DFT results

At the SCAN level, Mg4S3Te (Pm, No. 6) shows an electron band mass of 0.26 mₑ.
According to LDA, a freestanding sheet of WSSe has an average in-plane Young's modulus Y2D of 138.1 N/m.